Computed values

With TASK, we obtain for V_O–2H complex near the interface of a-Al2O3 on a-SiO2 (at a depth of 5.2 Å in amorphous Al2O3 from interface 1) (remark: one site in one model; shallow levels aren't counted; the passivant doesn't stay bonded at the defect; includes a wider rearrangement of the stack) a stable charge state at the VBM of amorphous Al2O3 of 4 e and a stable charge state with the Fermi level at the conduction band minimum of a-Al2O3 of 0.00 e.